compound & space group & system & theory & remark & defect formation energy [eV] \\
\hline
D019 Mg3Sn & - & neutral vacancy on the Sn sublattice, 24-atom supercell, Sn-rich conditions & LDA & doubtful: it includes the strain energy of another functional's geometry & 1.60 \\
ZrWCS & P-6m2 & neutral O interstitial, 32-atom cell, μi = μi(pure element) & PBEsol & - & -0.89 \\
LaYAl2O6 & R32 & neutral vacancy on the Y sublattice, 40-atom cell, μi = μi(pure element) & RPBE & doubtful: it includes the strain energy of another functional's geometry & 11.49 \\
WC-type NbN & P-6m2 & neutral H interstitial, 36-atom cell, N-rich & PW91 & doubtful: it includes the strain energy of another functional's geometry & 0.82 \\